First-principles data

* In$_{2}$SnPb intermetallic (I-4m2, no. 119), -1% [010] uniaxial strain: DFT (r2SCAN) density of states within about 0.2 eV of the Fermi level 0.520 states/eV per atom, energy relative to the unstrained cell 0.170 meV/atom, uniaxial stress, positive in tension -0.243 GPa